stannite silver zinc tin sulfide, titanium-for-tin substitution, 1 out of 4; HSE06; substitution energy E<sub>sub</sub> -2.49 eV
trigonal InGa<sub>2</sub>P<sub>2</sub>As (No. 156), selenium-for-arsenic substitution (site 2 of 2), 1 out of 6; GGA-PBEsol (remark: doubtful); substitution energy E<sub>sub</sub> 0.31 eV
tetragonal lithium indium diselenide (No. 141), tellurium-for-selenium substitution, 1 out of 16; r²SCAN+rVV10; substitution energy E<sub>sub</sub> 0.84 eV
tetragonal Mg<sub>4</sub>IrZn (No. 140), cobalt-for-iridium substitution, 1 out of 8; MACE-MPA-0 (machine-learned potential); substitution energy E<sub>sub</sub> 1.47 eV
chalcopyrite ZnSnAs2 (I-42d), Ni substituting for Sn, 1 in 8; r²SCAN+rVV10 (remark: doubtful); substitution energy E<sub>sub</sub> 1.54 eV
trigonal Sc<sub>2</sub>Ir<sub>3</sub>Ga (No. 164), tin-for-gallium substitution, 1 out of 6; OFR2 (remark: doubtful: it includes the strain energy of another functional's geometry); substitution energy E<sub>sub</sub> 0.74 eV
D022 TiAl3 (I4/mmm), V substituting for Al (site 2 of 2), 1 in 27; HSE06; substitution energy E<sub>sub</sub> 1.21 eV
orthorhombic Ca<sub>2</sub>Ir<sub>3</sub>RhP<sub>4</sub> (No. 21), tellurium-for-phosphorus substitution (site 1 of 3), 1 out of 12; HSE06; substitution energy E<sub>sub</sub> 2.62 eV